DFT results

crystal  space group  case  method  remark  result
the gas-phase dissociative ionization e⁻ + C2H4 → C2H3⁺ + H + 2 e⁻  -  parent molecule: ethylene  B2GP-PLYP-D3(BJ)//ωB97X-D3(BJ)  this method's mean absolute error is over its lab check's limit  thermochemical threshold at 0 K 13.21 eV
unsupported (111) nanosheet comprising 6 cationic layers of orthorhombic Pca21-ZrO2  -  1 by 2 cell, polar axis c, positive face takes up 2 OH⁻ and negative face an equal number of H⁺ per 92 Å² cell  r2SCAN on r2SCAN+rVV10 geometries  not checked against measurements  surface energy σ (mean of both faces, relative to the crystal and free H2O at 0 K) 0.96 J m⁻²; excess energy over the bulk monoclinic (P21/c) polymorph and free H2O molecules at 0 K 279.2 meV per cation; bulk energy difference ΔE, parent phase minus monoclinic (P21/c) phase 50.0 meV per cation; reaction energy relative to the bare film per pair of charges added to the surfaces, with uptake of H2O (negative if favorable) -2.353 eV
a-Al2O3 (7.2 OH/nm²)  -  reaction O-H* + MoO2Cl2 → O-MoO2Cl* + HCl at a full inhibitor layer of hexamethyldisilazane (bound by SiMe3(NHSiMe3) + H* → SiC3H9* + SiC3H11N; 2.7 per nm²), less one molecule per cell,, 1.11 nm² of surface per supercell  rev-vdW-DF2//r2SCAN+rVV10  not checked against measurements; one patch of a glass that a learned potential made; the slab has a lower form  energy of the transition state with respect to the separated reactants 0.12 eV; activation barrier from the adsorbed state 1.08 eV; reaction energy from the separated reactants to the adsorbed products -0.47 eV; reaction energy from the separated reactants to the separated products -0.12 eV
polar orthorhombic (Pca21) HfO2 with La on 3.12% of the cation sites and Ta on 3.12% of the cation sites  -  0 GPa, Hf30LaTaO64 quasirandom supercell, single configuration  DFT (r2SCAN)  not checked against measurements  theoretical band-gap energy (counting any defect levels) 4.19 eV
Si–Si bond-breaking reaction between HF2⁻ and SiH2(OH)-Si(SiH3)(GeH3)2, a cluster model for SiGe, in water  -  3 additional explicit water molecules, 1 M etchant, associative mechanism  ωB97M-V/SMD//B3LYP-D4  this method missed its lab check  relative Gibbs energy of the post-reaction complex (25 °C, separated reactants as zero) -96.8 kJ/mol
heavily doped Si (Fd-3m) with As substituting for 0.781% of the host atoms (3.9×10²⁰ cm⁻³)  -  neutral dopants in a periodic supercell, undoped r2SCAN lattice parameters, without SOC  DFT (r2SCAN)  not checked against measurements  electron–dopant scattering potential (rms matrix element × cell volume) for states 0.58 Å⁻¹ apart and 0.04 eV from the band edge 30 eV Å³
amorphous In-Ga-Zn oxide (In:Ga:Zn = 2:2:1)  -  O atom (bonded to 4 In; 3.73 Å from the defect) at interstitial H (charge +1; as a hydroxyl; nearest metals Ga at 2.5 Å, Ga at 2.5 Å, In at 2.6 Å, Ga at 2.7 Å and In at 3.1 Å)  DFT (r2SCAN)  such values missed their lab check; a learned potential made the glass  C_Q(¹⁷O) -2.92 MHz; ηQ 0.56
the reaction CH3NCH* → CH2NCH* + H* on Al-terminated θ-CuAl2(001)  -  -  r2SCAN+rVV10//rev-vdW-DF2  not checked against measurements  reaction energy E_rxn, non-interacting separate adsorbates 0.41 eV
dissociative electron attachment to gas-phase SO2Br2 yielding O⁻ and SOBr2  -  -  ωB97M-V//ωB97X-D3(BJ)  not checked against measurements  thermochemical threshold at 0 K 2.46 eV
YNi4B  P6/mmm, No. 191  orientation-averaged, single crystal, diffuse surface scattering (p = 0)  r2SCAN + a Boltzmann size-effect model  not checked against measurements; its bulk resistivity comes from a calculation that missed its lab check  resistivity of a 5 nm wide square wire at 295 K 63.8 μΩ cm; resistivity of a 10 nm wide square wire at 295 K 42.8 μΩ cm; resistivity of a 20 nm wide square wire at 295 K 32.2 μΩ cm; resistivity of a 50 nm wide square wire at 295 K 26.0 μΩ cm
Si–O bond cleavage in SiF3-OSi(OH)2F (a cluster model of SiO2) by HF2⁻ in aqueous solution  -  3 additional explicit water molecules, 1 M etchant, associative mechanism  ωB97M-V/SMD//B3LYP-D4  this method missed its lab check; in ωB97M-V/SMD it lies below a neighboring minimum, so is no barrier from that side  free energy of the H-transfer transition state TS3 relative to the isolated reactants at 25 °C -52.9 kJ/mol
near-interface H interstitial in SiO2/Si(110)  -  1.5 Å into the Si from interface 1, bonded to 2 Si at charge +1, bonded to 1 Si at charge -1, Fermi level at the VBM of Si, against H2 molecules  hybrid DFT (HSE06)  one site in one model; its depth differs with its charge; not checked against measurements  defect formation energy in charge state -1 2.36 eV
copper–iridium neutral-atom pair in isolation  -  spin treatment: unrestricted, state: lowest found  scalar-relativistic CCSD(T)  unlike r2SCAN's  net number of unpaired electrons at 1.6 Å 0.00
m-HfO2  -  Te-on-O substitution (Te_O), O site surrounded by 3 Hf atoms averaging 2.08 Å away, m_tot(q = 0) = 0 μB, m_tot(q = -1) = 1 μB  DD-r2SCAN  from an extrapolated curve; such values missed their lab check  Franck–Condon shift dFC in charge state -1, from the geometry of charge state 0 0.77 eV; S (q = -1, from the q = 0 geometry) 22
single Ga interstitial in H-free a-SiOC containing 9% C  -  in charge state +2, EF = (E_VBM + E_CBM)/2, averaged over the most favourable site per cell  DD-PBE0 on r2SCAN geometries  not checked against measurements; the glass is a bond-switching model; charge or spin leaves the guest in some cells  solution energy relative to a free gallium atom 0.13 eV
bond scission of adsorbed CHNH that gives HCN* and H* on rhodium (111)  -  -  r2SCAN+rVV10//rev-vdW-DF2  the same calculation in rev-vdW-DF2 missed its lab check; the slab's lower magnetic state isn't used  activation energy (Ea) relative to the adsorbed reactant state 1.23 eV
the reaction CH3CH2O* → CH3CHO* + H* on Cu(111)  -  -  rev-vdW-DF2  this method missed its lab check  activation energy (Ea) relative to the adsorbed reactant state 1.17 eV
gas-phase reaction MgMe2 + NH3 → MgMe(NH2) + CH4  -  -  transition-state theory on ωB97M-V//PBE0-D3(BJ)  not checked against measurements; the barrier from the reactants' complex may be much higher  lg(k′/s⁻¹) at 200 °C and 100 Pa coreactant partial pressure, pseudo-first-order 1.3; lg(k′/s⁻¹) at 300 °C and 100 Pa coreactant partial pressure, pseudo-first-order 1.7; lg(k′/s⁻¹) at 400 °C and 100 Pa coreactant partial pressure, pseudo-first-order 2.0
polar orthorhombic (Pca21) HfO2 with Mg on 3.12% of the cation sites and compensating vacancies on 1.56% of the O sites  -  (001) film at -1% biaxial strain, one quasi-random Hf31MgO63 cell, uniform polarization reversal through the tetragonal structure  DFT (r2SCAN)  the same calculation in r2SCAN+rVV10 missed its lab check; real films switch at far lower fields  forward intrinsic coercive field (maximum-slope estimate from the switching path) 16.6 MV/cm; intrinsic coercive field for backward switching, from the steepest slope of the energy path 14.2 MV/cm
free-standing (01-11) film of 6 cation layers cut from hexagonal (P-3m1) La2O3  -  lattice allowed to relax in the film plane, areas evaluated as cut, nothing adsorbed, axes of the 3.9 × 3.9 × 6.1 Å cell  r2SCAN+rVV10  not checked against measurements; the k-mesh can miss a band edge  ionization energy averaged over both surfaces 5.17 eV; electron affinity averaged over both surfaces 1.23 eV; theoretical band-gap energy (counting any surface states) 3.93 eV
clean Ru(0001)  -  O atom (bonded to H and C, and to Ru of the surface) of intact adsorbed BuOH, adsorbed at a surface density of 0.99 × 10¹⁴ per cm²  RPBE ΔSCF on r2SCAN+rVV10 geometries  its lab check passed, but had no case like this  O 1s binding energy (referenced to the Fermi level, calibrated to one measured line) 532.91 eV
gas-phase dissociative ionization e⁻ + LiMe → Li⁺ + CH3 + 2 e⁻  -  -  r2SCAN-D4//ωB97X-D3(BJ)  not checked against measurements  thermochemical threshold at 0 K 7.16 eV
a-In–Ga–Zn–O with cation ratio In:Ga:Zn = 1:3:6  -  O atom (neighbours Ga at 1.82 Å (which has 4 O), Zn at 1.89 Å (4 O), Zn at 1.92 Å (4 O); 3.0 Å from the defect) at an O vacancy (charge +1; the missing O was bonded to 1 Ga and 2 Zn; nearest metals Zn at 1.8 Å, Ga at 1.8 Å, Ga at 2.8 Å, Zn at 2.9 Å and Zn at 3.4 Å)  HSE06 on r2SCAN geometries  a learned potential made the glass; it may ionize in a larger cell; this form is never the stable one in HSE06  s-channel spin population in the atom's projector augmented-wave sphere 0.003 electrons; p contribution to the atom's net spin in its projector augmented-wave (PAW) sphere 0.036 electrons
beta-Si3N4  P63/m, No. 176  B-on-N substitution (B_N), 2c Wyckoff site, 3 Si neighbors, mean distance 1.73 Å  r2SCAN with HSE06 band edges  the host's gap may be too narrow  charge-state transition level (1−/2−) referenced to the VBM 4.93 eV; charge-state transition level (1−/2−) under the CBM 0.83 eV
RhAl  Pm-3m, No. 221  off-center N_Al  RPBE  not checked against measurements  defect formation energy relative to the lowest-energy N site at the Rh-rich limit where a native defect becomes spontaneous 0.70 eV; defect formation energy relative to the lowest-energy N site at the Al-rich limit where a native defect becomes spontaneous 3.72 eV; formation energy relative to the most stable N site, at the midpoint of the chemical potential range 2.21 eV
free-standing brookite TiO2(100) slab with 6 cation layers  -  indexing cell 9.2 × 5.4 × 5.1 Å, biaxial strain: +2%, adsorbates: none  one-shot HSE06 on r2SCAN+rVV10 orbitals and geometries  not checked against measurements; one-shot gaps come out too wide in this compound; the k-mesh can miss a band edge  average bulk-based EA of the two surfaces 4.54 eV
wurtzite GaN  P63mc, No. 186  Ar interstitial defect (Ar_i)  DD-RSH-CAM  the carriers may be the host's own; a lower state may be missing; this method missed its lab check on levels  emission FWHM at 300 K for hole capture in charge state 0 0.61 eV
an adatom of Au on free-standing monolayer InSe  -  -  rev-vdW-DF2  -  most stable charge state for EF at midgap 1 e
clean Co(0001)  -  O atom (in C5O5W; bonded to C; one of 3 alike) of reacted W(CO)6 (split into C5O5W (on Co) and CO (on Co)), adsorbed at a surface density of 1.19 × 10¹⁴ per cm²  RPBE ΔSCF on r2SCAN+rVV10 geometries  its lab check passed, but had no case like this; other products may be lower  O 1s binding energy (referenced to the Fermi level, calibrated to one measured line) 532.06 eV
amorphous InGaO_x (In/Ga = 1/2)  -  In atom (neighbours O at 2.05, 2.16, 2.23, 2.28, 2.29, 2.33 and 2.56 Å; nearest metal Ga at 3.03 Å), defect-free, melt-quenched sample 1  HSE06 ΔSCF on r2SCAN geometries  not checked against measurements; a learned potential made the glass  In 3d binding energy relative to the average for indium in the defect-free film -0.13 eV
dissociative electron ionisation of an isolated BH2(NCO) molecule giving neutral BH(NCO), H⁺ and 2 outgoing electrons  -  -  B2GP-PLYP-D3(BJ)//ωB97X-D3(BJ)  not checked against measurements  thermochemical threshold at 0 K 17.87 eV
bare TiN(100)  -  surface Ti atom (bonded to 5 N, and to S of the adsorbate; 0.1 Å below the adsorbate-free surface's top heavy atom) beside intact adsorbed thiophene, coverage 0.86 per nm²  RPBE ΔSCF on r2SCAN+rVV10 geometries  its lab check passed, but had no case like this; its calibration, in a metal, may not carry over  Ti 2p3/2 binding energy (referenced to the Fermi level, calibrated to one measured line) 454.83 eV